Computed values

| crystal | symmetry | functional | wavelength (dip in reflectance) [nm] | reflectance (dip in reflectance) [%] |
|---|---|---|---|---|
| La₄Ag₃Au | P4/mmm | DFT-r2SCAN | 630 | 51 |